Simulation summary

[r2SCAN meta-GGA] zinc-blende Si₀.₅Ge₀.₅: compression modulus = 84 GPa